At the r2SCAN-D4/SMD//B3LYP-D4 with 12 explicit outer waters level, the ionization of [Ta(O2)(OH)3(H2O)2] in water to its conjugate base [Ta(O2)(OH)4(H2O)]⁻ and H⁺ (ligand, in any protonation state: peroxide) (remark: the same calculation in ωB97M-V/SMD missed its lab check; the method's mean absolute error on like measurements is 2.6 log units) shows a pKa (25 °C) of 3.6. According to transition-state theory on rev-vdW-DF2//r2SCAN+rVV10, the reaction O-H* + MoCp2H2 → O-MoH2(C5H5)* + CpH (MoCp2H2 = bis(cyclopentadienyl)dihydridomolybdenum) on amorphous WO3 with 4.1 OH per nm² (a model of tungsten's native oxide) (1.46 nm² cell, gas at 10 Pa) (remark: not checked against measurements; one patch of a glass that a learned potential made) has an Arrhenius activation energy for desorption of the gaseous product at 250 °C of 1.05 eV and a log10(k_des/s⁻¹) of the gaseous product at 250 °C of 8.9. At the rev-vdW-DF2 level, an ordered monolayer of the phosphonic acid C8H19O3P (R-PO(OH)2 → RPO3H* + H*, R = octyl, H* on a surface anion) on bare m-ZrO2(-111) surface (remark: not checked against measurements; a small difference, which magnifies errors; at one density or more, a proton has passed between the heads, so the equation gives their average form; at one density or more, protons moved, so the layer isn't quite the equation's product) shows an incremental reaction energy per added molecule (2.25 → 4.51 nm⁻², negative if exothermic) of -2.3 eV. At the DFT-r2SCAN level, Rh (space group No. 225) (constant hydrostatic P = −2 GPa, tension ∥ [100], other σ_ij relaxed, σ and ε referenced to the state under P alone) (remark: run without spin, though a magnetic state lies lower at the highest stress; past the first instability in r2SCAN) shows an enthalpy per atom at 12.5% tensile strain relative to zero strain of 175.3 meV/atom, an enthalpy per atom at 15% tensile strain relative to zero strain of 237.3 meV/atom, an enthalpy per atom at 17.5% tensile strain relative to zero strain of 301.5 meV/atom, an enthalpy per atom at 20% tensile strain relative to zero strain of 366.6 meV/atom, an enthalpy per atom at 22.5% tensile strain relative to zero strain of 432.4 meV/atom and an enthalpy per atom at 25% tensile strain relative to zero strain of 498.8 meV/atom. According to transition-state theory on r2SCAN+rVV10, the reaction O-H* + hexyne → O-(hexyne·H)* (hexyne = 3-hexyne) on methylated a-SiO2 slab modeling SiOCH, bearing 2.8 Si-CH3 groups and 1.4 OH groups per nm² (at a gas pressure of 10 Pa, in a 1.45 nm² simulation cell) (remark: this method missed its lab check on sticking probabilities; one patch of a glass that a learned potential made; the slab may have a lower form) has a log10 of the net rate per site in s⁻¹ at 150 °C, ignoring competing reactions of -15.4, a log10 of the net rate per site in s⁻¹ at 250 °C, ignoring competing reactions of -12.6, a log10 of the net rate per site in s⁻¹ at 350 °C, ignoring competing reactions of -10.7 and a log10 of the net rate per site in s⁻¹ at 450 °C, ignoring competing reactions of -9.3. According to rev-vdW-DF2, W5 cluster adsorbed on clean alpha-MoO3(010) (non-reacted adsorption configuration) (remark: the same calculation in r2SCAN+rVV10 missed its lab check; may include a change of the surface itself; an atom lies within the surface; a much lower form may have been missed; rests on an intact structure that is metastable against reacting with the surface; the program warned about an electronic state) has an energy of the heaped or upright form less the flat-lying form of -1.77 eV. At the ωB97M-V/SMD//B3LYP-D4 level, the aqueous oxidation of the Si-Si bond of SiH2-SiH2 in the ring SiH2(SiH2)3 (a cluster model of amorphous silicon) by peracetic acid (3 additional explicit water molecules, 1 M etchant, stepwise oxidation) (remark: this method missed its lab check; in ωB97M-V/SMD it lies below a neighboring minimum, so is no barrier from that side) shows a G_rel of the 1st TS (Si–O formation with 2-fold H transfer, 25 °C, separated reactants as reference) of 76.5 kJ mol⁻¹. According to RPBE on r2SCAN+rVV10 geometries, a short-circuited Ru(0001)/Hf0.5Zr0.5O2(111)/Ru(0001) capacitor with a polar Pca2_1 film (6 cation planes thick, ordered alloy, hcp Ru strained to fit the film, abrupt single-domain model, polarization counted from cubic fluorite, with 1 O removed for each outermost cation at its top interface, at the bottom electrode) (remark: the same calculation in r2SCAN+rVV10 missed its lab check; includes any change in the interface's bonding) has a Φ_n(P away from electrode) − Φ_n(P toward electrode) of -0.23 eV. At the DFT-HSE06 level, a N atom occupying an O lattice site (N_O) in tetragonal GeO2 (ground-state configuration in each charge state) (remark: the supercell may bias an open shell's anisotropy; not checked against measurements) shows a slope of the defect formation energy versus biaxial strain in the (001) plane (tensile positive) for charge state 0 of -35 meV/% and a dE_f/dε (uniaxial stress ∥ [100], tensile ε > 0, q = 0) of -10 meV/%. At the DFT-r2SCAN level, wurtzite-type ZnO substituted with lithium on 8.33% of the cation sites and compensating oxygen vacancies on 4.17% of the oxygen sites (zero stress, one Zn44Li4O46 special quasirandom structure (SQS)) (remark: not checked against measurements) shows a k_t^2 of 9.2 %. According to a collision-limit estimate on r2SCAN-D4//PBE0-D3(BJ), the gas-phase reaction SiMe3(OPh) → SiMe3 + OPh (remark: not checked against measurements) has a log10 of the upper limit to the high-pressure-limit rate constant (s⁻¹) at 200 °C of -23.8, a log10 of the upper limit to the high-pressure-limit rate constant (s⁻¹) at 300 °C of -16.2 and a log10 of the upper limit to the high-pressure-limit rate constant (s⁻¹) at 400 °C of -10.9. At the DFT-HSE06 level, an Al atom occupying a La lattice site (Al_La) in A-La2O3 (charge -1, spin 1/2, about Cs symmetry, nucleus: La with 7 O at 2.34 to 2.77 Å, 4.09 Å from the atom with the most spin, mean of 2 alike) (remark: hardly checked against measurements for such a metal; the cell is far too small for this state; the orbital term is left out, and may be large; the isotropic part lacks core polarization) shows a lanthanum-139 principal hyperfine constant closest to zero of 12.4 MHz, a middle eigenvalue of the ¹³⁹La hyperfine interaction tensor (ordered by absolute value) of 12.9 MHz and an eigenvalue of the ¹³⁹La hyperfine interaction tensor with the largest absolute value of 13.3 MHz. At the B2GP-PLYP-D3(BJ)//ωB97X-D3(BJ) level, IrF3⁻ formation by electron attachment to gas-phase IrOF3 with loss of a neutral oxygen atom (remark: not checked against measurements; a ground state's spin is unsure) shows a 0 K thermochemical threshold energy of 1.41 eV. At the DFT (LDA) level, Al0.67Sc0.33N, layered hexagonal, buckling suppressed by constraint, Ga dopant on 16.7% of cation sites (in-plane lattice fixed to that of wurtzite (0001) at -3% biaxial strain, one Al24Sc16Ga8N48 special quasirandom structure) (remark: not checked against measurements) shows a unit-cell dimension a of 3.152 Å and a lattice parameter c of 4.661 Å. According to RPBE//rev-vdW-DF2, dissociation of adsorbed CH2C(CH)C(CH2)CH2 into CH2C(C)C(CH2)CH2* and H* on Al-terminated RuAl(100) (remark: not checked against measurements) has a reaction energy with each species adsorbed separately of 0.83 eV. According to transition-state theory on rev-vdW-DF2//r2SCAN+rVV10, the reaction [C2H5S]* + MoCl5 → Cl* + [C2H5S]MoCl4 at a full inhibitor layer of ethanethiol (bound by EtSH → C2H5S* + ½ H2; 6.1 per nm²) on bare W(110) (1.48 nm² cell, gas at 10 Pa) (remark: not checked against measurements; each molecule is taken to wait as the bound ion; with estimated vibrations) has a log10(k_rev/s⁻¹) at 400 °C of 11.5 and a log10 of the reactive uptake coefficient at 400 °C of -12.6. According to r2SCAN-D4//ωB97X-D3(BJ), the gas-phase dissociative electron attachment e⁻ + tBuSH → StBu + H⁻ (parent molecule: tert-butanethiol) (remark: not checked against measurements) has a 0 K thermochemical threshold energy of 2.94 eV. At the DFT (LDA) level, bilayer BN (0° twist, sliding from Ab Bc to Ab Ca) (under a normal load of 0.5 GPa, stacking sequence read from the bottom, uppercase = anion) (remark: not checked against measurements) shows a monolayer 2D elastic constant C11 of 299.1 N/m and a monolayer 2D elastic constant C12 of 70.7 N/m. At the r2SCAN+rVV10 level, the band of the bend of CH bonded to two C (the 7th highest in wavenumber of 9 such; one mode per cell) at the reacting site after the step OH* + aniline → NHPh* + H2O on hydroxylated m-HfO2(-111) with 2.3 terminal and 2.3 bridging OH groups per nm² (supercell cross-section 1.3 nm²) (remark: not checked against measurements; the product may have lower forms) shows an I_IR per cell (E ⊥ surface) of 2.2 km/mol. At the ωB97M-V//ωB97X-D3(BJ) level, the gas-phase dissociation GeMe3Cl⁻ (in loosely held pieces) → GeMe3⁻ + Cl (remark: not checked against measurements; the ion is at best metastable; a dipole-bound anion wouldn't show in this basis) shows a 0 K dissociation energy of 2.86 eV. At the PBEsol on HSE06 geometries level, a substitutional Ta impurity (Ta_Si) in diamond cubic Si (charge -1, spin 1, about Td symmetry, nucleus: Ta with 4 Si at 2.49 Å, part of the defect and with the most spin) shows a net unpaired spin inside the atomic Voronoi polyhedron of 0.923 electrons. According to transition-state theory on HSE06-D3(BJ)//r2SCAN+rVV10, the reaction O-[C3H9Si]* + MoO2Cl2 → O-MoOCl2(O[C3H9Si])* at a full inhibitor layer of (dimethylamino)trimethylsilane (bound by SiMe3(NMe2) + H* → SiC3H9* + C2H7N; 3.9 per nm²) on amorphous Ta2O5 film surface with an areal OH density of 4.7/nm² (at a gas pressure of 10 Pa, in a 1.27 nm² simulation cell) (remark: not checked against measurements; one patch of a glass that a learned potential made; the product can fall back, so it assumes a further step that takes 1 s; the slab has a lower form; with estimated vibrations) has a log10 of the net rate per site in s⁻¹ at 250 °C, ignoring competing reactions of -19.2, a log10 of the net rate per site in s⁻¹ at 400 °C, ignoring competing reactions of -16.8 and a log10 of the net rate per site in s⁻¹ at 550 °C, ignoring competing reactions of -16.4. At the B2GP-PLYP-D3(BJ)//ωB97X-D3(BJ) level, the gas-phase dissociative ionization e⁻ + tBu → CMe2⁺ + CH3 + 2 e⁻ (parent molecule: tert-butyl radical) (remark: not checked against measurements) shows a 0 K thermochemical threshold energy of 11.46 eV. At the DFT-PBEsol level, Cu6 cluster on Ti(0001) (most stable structure that is 3D or stands on the surface) (remark: the program warned about an electronic state; the slab's magnetism may be an artefact) shows a closest Cu···Cu contact within the cluster of 2.41 Å, a shortest interatomic distance to Ti in the surface of 2.38 Å, a sum of the Hirshfeld spin moments of the cluster atoms of 0.0 Bohr magnetons and an adhesion energy of the cluster to the support, without cluster relaxation energy (positive = attractive) of 11.86 eV.